First-principles data

Formula, Symmetry, System, Theory, Remark, Result
NaMg₂AlSeS₃, Cm, -1% (010) biaxial strain, mTASK, doubtful, reciprocal of the direction-averaged inverse hole effective mass 2.265 m_e
carbon ditelluride, Pnma, -, rVV10, -, reciprocal of the direction-averaged inverse hole effective mass 0.545 m_e
CdI2-type SiS2, P-3m1, +6.75% shear strain between [0001] and [11-20], r2SCAN+D3(BJ), doubtful, reciprocal of the direction-averaged inverse hole effective mass 0.614 m_e
CH₃N₃O₂Se, P1̄, +0.8% (010) biaxial strain, r2SCAN+D3(BJ), doubtful, reciprocal of the direction-averaged inverse hole effective mass 3.712 m_e
C16H10ZnN4S4, C2, +1% biaxial strain in the (010) plane, r2SCAN+D3(BJ), -, reciprocal of the direction-averaged inverse hole effective mass 4.246 m_e; E(ε) − E(0) 0.091 meV per atom; average of the two in-plane principal stresses (tension taken as positive) 0.144 GPa
Ba₂SnTeS₆, Pmn2₁, -, PBEsol, -, reciprocal of the direction-averaged inverse hole effective mass 0.854 m_e
NaGaSe₂, Ibam, -, r2SCAN+D3(BJ), -, reciprocal of the direction-averaged inverse hole effective mass 0.615 m_e
C₄H₈Cl₂N₈Zn, P2₁/c, at 1.5 gigapascals, LDA, doubtful, reciprocal of the direction-averaged inverse hole effective mass 7.180 m_e
Cd4SSe3, Pmm2, -, PBEsol, -, reciprocal of the direction-averaged inverse hole effective mass 0.182 m_e; polycrystalline shear modulus in the Voigt-Reuss-Hill approximation 15.96 GPa; isotropic Young's modulus in the Voigt–Reuss–Hill (VRH) scheme 43.59 GPa; Poisson's ratio from the Hill-averaged bulk and shear moduli 0.366; longitudinal wave velocity of the polycrystalline aggregate 3.711 km/s
H₄SnNCl₃, R3, -, PBEsol, -, reciprocal of the direction-averaged inverse hole effective mass 0.260 m_e
BaSrAl₂F₁₀, C2, fixed BaSrGa₂F₁₀ cell, PBEsol, doubtful, reciprocal of the direction-averaged inverse hole effective mass 7.585 m_e
Ca3ZnO4, Amm2, -, r²SCAN, doubtful, reciprocal of the direction-averaged inverse hole effective mass 4.281 m_e
Ga₂TeSe₂, P1, "under biaxial strain of +2.4% in the (001) plane, other dimensions fixed", PBEsol, -, reciprocal of the direction-averaged inverse hole effective mass 0.286 m_e; E(ε) − E(0) 5.990 meV per atom; average of the two in-plane principal stresses (tension taken as positive) 1.531 GPa
C₄H₁₂Ge, Pnma, -, rVV10, -, reciprocal of the direction-averaged inverse hole effective mass 2.307 m_e
C₄H₆N₄O₃Te₂, P1̄, -, r2SCAN+D4, -, reciprocal of the direction-averaged inverse hole effective mass 2.619 m_e
ThZrTiO₆, Cm, -0.8% [100] uniaxial strain, PBEsol, -, reciprocal of the direction-averaged inverse hole effective mass 1.549 m_e; E(ε) − E(0) 0.409 meV per atom; longitudinal stress in uniaxial tension (+) or compression (−) -1.196 GPa
Pb₃MgS₄, P4/mmm, -, r²SCAN, -, reciprocal of the direction-averaged inverse hole effective mass 0.148 m_e
Ba2YLuAu2Te6, C2/m, -, r²SCAN, -, reciprocal of the direction-averaged inverse hole effective mass 0.285 m_e
RbZn₂I₅, C2, -, AM05, -, reciprocal of the direction-averaged inverse hole effective mass 1.139 m_e
ordered In₀.₅Al₀.₅Se, I4̄2d, at 1 gigapascals, r²SCAN, -, reciprocal of the direction-averaged inverse hole effective mass 0.452 m_e
AlN, Fm-3m, -3% uniaxial strain along [110], WC, -, reciprocal of the direction-averaged inverse hole effective mass 0.591 m_e
MgScAlTe₄, I4̄, -0.5% [110] uniaxial strain, GLLB-SC, doubtful, reciprocal of the direction-averaged inverse hole effective mass 1.027 m_e
C₂₂H₁₄N₂O₂S, C2/c, +0.8% (100) biaxial strain, r2SCAN+D4, doubtful, reciprocal of the direction-averaged inverse hole effective mass 7.097 m_e
Si₂GeC₃, Cm, -, r²SCAN, -, reciprocal of the direction-averaged inverse hole effective mass 0.621 m_e